Calculated properties

According to r²SCAN, YNi2Si (Pnma) has a formation enthalpy of -0.71 eV/atom.
According to r²SCAN, Ag2 Ba4 Pd1 Rh1 (Pm) has a formation enthalpy of -0.33 eV/atom.